Within DFT-PBE, Nᵢ⁰ in ordered In₀.₂Al₀.₈ [I4/mmm] (periodic cell with 25 atoms) is found to have a maximum host-atom displacement of 0.204 angstrom. Hᵢ⁰ in TaWMo [I4mm] (periodic cell with 27 atoms) was studied in DFT-r2SCAN, where its maximum host-atom displacement equals 0.052 angstrom. Gaᵢ⁰ in ordered Ga₀.₂₅Al₀.₇₅N [P3m1] (32-atom supercell at +3% (0001) epitaxial strain) was studied in DFT-PBEsol, where its maximum host-atom displacement equals 0.860 angstrom. Oᵢ⁰ in TeO₂ [P4₃2₁2] (periodic cell with 24 atoms) was studied in DFT-PBE, where its maximum host-atom displacement equals 0.331 angstrom. Wᵢ⁰ in NbWS₄ [P6̄m2] (periodic cell with 24 atoms) was studied in PBE+D3(BJ), where its maximum host-atom displacement equals 0.178 angstrom. Cuᵢ⁰ in Al₅N₂P₂As [R3m] (periodic cell with 30 atoms) was studied in DFT-PBEsol, where its maximum host-atom displacement equals 1.296 angstrom. Siᵢ⁰ in ordered Ge₀.₈Si₀.₂ [Imma] (periodic cell with 30 atoms) was studied in DFT-PBEsol, where its maximum host-atom displacement equals 1.496 angstrom. Within DFT-PBE, V_O⁰ (site 2 of 4) in ordered Hf₀.₅Zr₀.₅O₂ [P2₁/m] (periodic cell with 24 atoms) is found to have a maximum host-atom displacement of 0.113 angstrom. Cuᵢ⁰ in Pt₂CuAl₆ [P3̄m1] (periodic cell with 36 atoms) was studied in DFT-r2SCAN, where its maximum host-atom displacement equals 0.082 angstrom. Within DFT-r2SCAN, a neutral O interstitial in HfZrMo2Si2 [Pmc21] (24-atom cell) is found to have a maximum host-atom displacement of 0.191 angstrom. Pᵢ⁰ in ordered Ga₀.₅Al₀.₅P [P3m1] (periodic cell with 36 atoms) was studied in DFT-PBEsol, where its maximum host-atom displacement equals 1.265 angstrom. Within DFT-r2SCAN, a neutral Li interstitial in WO3 [Pm-3m] (32-atom cell) is found to have a maximum host-atom displacement of 0.035 angstrom.